According to r²SCAN, Rh2AlGe2 (P-3m1) has a crystal density of 8.07 g cm⁻³, an energy above the convex hull of competing phases of 133 meV atom⁻¹, an energy of cohesion of 4.99 eV atom⁻¹ and a D(EF) of 0.20 per eV per atom.
At the band alignment in G0W0 (on r2SCAN's bands) level, the (001) facet of margarosanite (Ca2PbSi3O9) shows an IP (G0W0) of 8.26 eV and a depth of the G0W0 conduction band minimum below the vacuum level at the most stable surface of 1.22 eV.
At the r²SCAN level, the (310) facet of antiperovskite Co3ZnN shows a work function φ of 4.48 eV.
At the HSE06 level, the sodium vanadium oxide Na3VO4 (Pmn21) shows a calculated Eg (direct) of 5.83 eV.
According to r2SCAN+U, the barium manganese niobium oxide Ba24Mn7NbO40 (I-4m2) (remark: the magnetic order is undecided) has a net magnetization of 0.06 Bohr magnetons per atom.
According to QSGW with the vertex, the potassium zinc tin selenide K2ZnSnSe4 (I-42m) has a bandgap Eg (QSGW + vertex) of 3.46 eV and a vertex-corrected QSGW direct band gap of 3.51 eV.
At the r2SCAN+U level, the lanthanum copper indium oxide La15Cu16InO48 (R3) shows a net magnetization of 0.00 Bohr magnetons per atom.
At the r²SCAN level, intermetallic Ag6ZnSn (Amm2) shows a formation energy of 0.03 eV atom⁻¹.
According to r2SCAN+rVV10, a neutral indium vacancy (VIn) in As1 In1 Te1 (Pnma) has a total magnetic moment difference (cell with one vacancy minus perfect cell) of 0.00 μB.
According to r²SCAN, the strontium calcium phosphide Sr2CaP2 (Cmc21) has a net magnetization of 0.00 Bohr magnetons per atom.
At the r2SCAN+rVV10 level, Ag16 Fe1 Hg7 Se32 Sn8 (Cm) shows a formation energy of -0.27 eV atom⁻¹.
At the HSE06 level, the cesium erbium cadmium telluride CsErCdTe3 (Cmcm) (remark: 4f levels left out) shows a calculated Eg (direct) of 2.27 eV.
According to r²SCAN, intermetallic Fe2Pd5 (I4/mmm) (remark: the magnetic order is undecided) has a maximum magnetic moment on an individual atom of 3.35 μB, a magnetization of 0.93 T, a Fermi-level spin polarization magnitude of 54 % and an energy of the lowest non-ferromagnetic order relative to the ferromagnetic state of 0.0 meV per magnetic atom.
At the band alignment in G0W0 (on r2SCAN's bands) level, the (111) facet of double perovskite NaBa2ReO6 (remark: about 1.9 eV more on a face of like energy) shows an ionisation energy of the most stable surface (G₀W₀) of 4.94 eV and a depth of the G0W0 conduction band minimum below the vacuum level at the most stable surface of 1.10 eV.
According to the study of a defect (r2SCAN, against HSE06's band edges), the nickel interstitial (Ni_i) in orthorhombic antiperovskite Ca3SiO (Pnma) has a mid-gap defect formation energy in the most favourable chemical-potential limit of 1.19 eV and an energy to form the interstitial from its elemental reservoir at a mid-gap Fermi level of 0.96 eV.
At the r²SCAN level, a neutral oxygen vacancy (VO) in Ge1 O5 Sc2 (C2/c) shows a total magnetic moment difference (cell with one vacancy minus perfect cell) of 0.00 μB.
At the r²SCAN level, the (10-14) facet of intermetallic Nb6Cr7 (R-3m) shows a surface energy σ of 2.47 J m⁻².
At the a search for surface states (r2SCAN) level, Ga2 Ge1 N4 Zn1 (I-42m) shows a calculated energy depth to which empty surface states extend into the bandgap of 0.06 eV, a calculated extent of occupied surface states into the band gap of 0.20 eV and a calculated energy range of the band gap covered by surface states of 0.26 eV.
According to r²SCAN, intermetallic Fe3Pt7 (C2/m) has a crystal density of 17.46 g cm⁻³, an energy above the convex hull of competing phases of 40 meV atom⁻¹, an energy of cohesion of 5.64 eV atom⁻¹ and a D(EF) of 0.54 per eV per atom.
At the r²SCAN level, the (010) facet of intermetallic CaMg2Pt (Cmcm) shows a work function φ of 2.79 eV.
At the r2SCAN+rVV10 level, the lanthanum gadolinium oxide La2GdO3 (P-3m1) shows a modulus of rigidity of 74 GPa and a Young's modulus of 188 GPa.
At the r2SCANh level, Cu16 Ge1 S8 Se16 Si7 (Pm) shows a calculated Eg (with SOC) of 1.40 eV, a crystal density of 4.95 g cm⁻³ and an energy above the convex hull of competing phases of 27 meV atom⁻¹.
According to r²SCAN, a neutral oxygen vacancy (VO) in cobalt tantalum oxide CoTa2O6 (P42/mnm) has a total magnetic moment difference (cell with one vacancy minus perfect cell) of 0.03 μB.
At the r2SCAN, against HSE06's band edges level, the iron interstitial (Fe_i) in alpha-SrGeO3 shows a donor level below the CBM of 0.78 eV, an EA − EV of 4.50 eV and a deepest defect energy level (above the VBM or below the CBM, whichever is closer) of 1.92 eV.
According to r2SCAN+U, Cu8 Ge1 O16 Sr7 (I4mm) has an average volume per atom of 13.3 Å3/atom.
According to HSE06, B5 Lu3 O12 (Pmna) has a net magnetization of 0.00 Bohr magnetons per atom.
According to HSE06, the calcium niobium oxide Ca3Nb2O8 (I41/a) has an average volume per atom of 13.1 Å3/atom.
According to r²SCAN, the (100) facet of intermetallic MnFe3Al2 (Cmmm) has a work function φ of 4.15 eV.
At the HSE06 level, the lithium hafnium sulfide Li4Hf3S8 (R-3m) shows a calculated Eg (direct) of 1.67 eV.
At the PBEsol level, α-Ti (P63/mmc) shows a formation energy of 0.01 eV atom⁻¹.
At the r²SCAN level, intermetallic Y5Co5Ga (Cmcm) shows a bulk modulus B0 of 78 GPa.
According to HSEsol, O8 Si1 Sn6 (P63mc) has a calculated Eg (direct) of 2.39 eV, a crystal density of 5.43 g cm⁻³ and an energy above the convex hull of competing phases of 65 meV atom⁻¹.